DFT results

1. baddeleyite (ZrO₂), Zr-site Ta paired with Zr-site Ge, charge +1, atom: O with 1 Ge at 1.93 Å, 1 Ta at 2.11 Å and 1 Zr at 2.22 Å, 1.9 Å from the defect: HSE06 ΔSCF on r2SCAN geometries (remark: such values missed their lab check) O 1s core-level shift relative to the same site in the perfect crystal 0.60 eV, ΔEB(O 1s) relative to the perfect-crystal O site average 0.35 eV
2. bare hexagonal La2O3(0001), surface O atom (bonded to 4 La; 0.7 Å below the adsorbate-free surface's top heavy atom) beside intact adsorbed hexafluoroacetylacetone (enol), coverage 0.83 per nm²: r2SCAN ΔSCF on r2SCAN+rVV10 geometries (remark: its lab check passed, but had no case like this; the substrate's O line converged slowly; a little less sure, as it converged slowly) O 1s relative binding energy (substrate line set to zero) -0.09 eV, O 1s XPS shift due to final-state effects, measured from the substrate's own peak 0.13 eV
3. wurtzite ZnO(101̄0) hydroxylated to 3.0 terminal and 3.0 bridging OH plus 3.0 adsorbed H₂O per nm², O atom (in ClMoO2; bonded to Mo; one of 2 alike) of reacted MoO2Cl2 (split into ClHMoO3 (with OH from the slab, with no bond to the surface) and Cl (on Zn)), θ = 0.75 nm⁻²: r2SCAN ΔSCF on r2SCAN+rVV10 geometries (remark: not checked against measurements; other products may be lower; less sure, as electrons probably drifted into a level that the hole pulls down) O 1s BE shift (reference: O attached to Mo in MoO₂Cl₂ vapor) -2.28 eV, final-state effect on the O 1s core-electron binding energy shift from O bonded to Mo in gaseous MoO₂Cl₂ -1.05 eV
4. HfO₂/GaN(0001) stack, O atom (bonded to 3 Hf at 2.05 to 2.14 Å; 3.0 Å from the defect's centre; 1.5 Å into the amorphous HfO2 from the interface at the N face (000-1) of GaN) at an N dangling bond (backed by three Ga) (charge -1; 1.1 Å into the GaN from the interface at the N face (000-1) of GaN) in a stack: HSE06 ΔSCF (remark: atoms' shifts narrowly missed their lab check; one small model of the interface) O 1s chemical shift from the average binding energy in the bulk-like region of the amorphous HfO₂ in the absence of the defect -0.49 eV
5. clean C54-TiSi₂(001), O atom (in C6MoO5; bonded to C, and to Ti of the surface) of reacted Mo(CO)6 (split into C6MoO5 (on Si and Ti) and O (on Si and Ti)), θ = 0.64 nm⁻²: PBEsol ΔSCF on r2SCAN+rVV10 geometries (remark: not checked against measurements; the thin slab distorts; the surface is metastable, as it has a lower form; other products may be lower) core-level shift (CLS) of O 1s, after addition of the surface's pre-adsorption work function, with respect to O bound to C in the free hexacarbonylmolybdenum(0) molecule -2.80 eV
6. bare m-HfO₂(001) surface, O atom (bonded to 2 O) of intact adsorbed O3, θ = 0.95 nm⁻²: r2SCAN ΔSCF on r2SCAN+rVV10 geometries (remark: not checked against measurements; the surface is metastable, as it has a lower form; at best metastable, as a reacted form is lower; a bond of the surface opens; less sure, as electrons probably drifted into a level that the hole pulls down) O 1s binding energy shift referenced to O bonded to 2 O in the free O₃ molecule -6.74 eV, final-state relaxation contribution to the O 1s core-level shift, referenced to O bonded to 2 O in the free O₃ molecule -3.15 eV
7. a-In-Ga-O (cation ratio In:Ga = 3:1), O atom (neighbours Ga at 1.93 Å (which has 4 O), In at 2.11 Å (5 O), In at 2.21 Å (6 O), In at 2.24 Å (6 O)), pristine, quenched model 5: r2SCAN ΔSCF (remark: not checked against measurements; a learned potential made the glass) core-electron binding energy shift ΔCEBE of O 1s from the O mean in the defect-free film 0.75 eV
8. amorphous In2O3, O atom (neighbours In at 2.17 Å (which has 6 O), In at 2.18 Å (6 O), In at 2.29 Å (6 O), In at 2.37 Å (6 O)), defect-free, quenched sample 5: HSE06 ΔSCF on r2SCAN geometries (remark: not checked against measurements; a learned potential made the glass) core-electron binding energy shift ΔCEBE of O 1s from the O mean in the defect-free film -0.62 eV
9. a-In-Ga-O (cation ratio In:Ga = 1:5), O atom (of a hydroxyl; neighbours Ga at 1.96 Å (which has 5 O), Ga at 2.20 Å (6 O), In at 2.34 Å (4 O); H at 0.970 Å; 0.97 Å from the defect) at interstitial H (charge -1; as a hydroxyl; nearest metals Ga at 2.3 Å, Ga at 2.7 Å, Ga at 2.7 Å, Ga at 2.7 Å and In at 2.8 Å): HSE06 ΔSCF on r2SCAN geometries (remark: a learned potential made the glass; metals trap two of the electrons, and in HSE06 such forms are almost never as stable as charge +1; includes a lasting rearrangement of the glass; without the cell's charged background, about 0.2 eV higher per unit of positive charge) core-electron binding energy shift ΔCEBE of O 1s from the O mean in the defect-free film 1.00 eV
10. bilayer of a-HfO₂ on top of a-InGaZnO₄, O atom (bonded to 1 H at 0.96 Å, 1 In at 2.23 Å and 2 Hf at 2.42 to 2.43 Å; bonded to the added H; 0.6 Å into the amorphous InGaZnO4 from the interface) at interstitial H (charge +1; 1.0 Å into the amorphous InGaZnO4 from the interface) in a stack: r2SCAN ΔSCF on HSE06 geometries (remark: atoms' shifts narrowly missed their lab check; one small model of the interface) ΔBE (O 1s, same atom, with defect minus without) 2.43 eV
11. a-In–Ga–Zn–O with cation ratio In:Ga:Zn = 1:2:1, O atom (of those within 4 Å) whose 1s level changes most at an O vacancy holding one H (charge -1; with two electrons trapped on metals): r2SCAN ΔSCF (remark: not checked against measurements; a learned potential made the glass; without the cell's charged background, about 0.2 eV higher per unit of positive charge; some sites may ionize in a larger cell; some sites aren't minima in HSE06; some sites include a lasting rearrangement of the glass; most sites are probably less stable than at charge +1) ΔEB(O 1s) relative to the O average in the defect-free film (mean of 28 sites) -0.37 eV, ΔBE(O 1s) relative to the O mean in the defect-free film (min of 28 sites) -1.26 eV, maximum ΔEB(O 1s) over 28 sites, referenced to the mean for O in the defect-free film 0.49 eV, ΔEB(O 1s) averaged over the 5 sites with a first coordination shell of 2 Ga and 1 Zn, measured from the mean O value in the film without defects -0.41 eV, ΔEB(O 1s) averaged over the 5 sites with a first coordination shell of 1 In and 2 Ga, measured from the mean O value in the film without defects -0.28 eV, mean shift in O 1s core-electron binding energy (ΔCEBE) across the 4 sites whose first coordination shell is 1 In, 1 Ga and 1 Zn, measured from the O average in the defect-free film -0.49 eV
12. SiO2 on Si0.75Ge0.25(110) strained to Si, O atom (bonded to 2 Si at 1.62 Å with an angle of 132°; 3.3 Å from the defect's centre; 2.4 Å into the amorphous SiO2 from the interface) at a Si dangling bond (backed by three Si, a centre of the Pb family) with added F (charge 0; 0.1 Å into the Si0.75Ge0.25 from the interface) in a stack: r2SCAN ΔSCF on HSE06 geometries (remark: atoms' shifts narrowly missed their lab check; one small model of the interface) O 1s chemical shift from the average binding energy in the bulk-like region of the amorphous SiO₂ in the absence of the defect -0.37 eV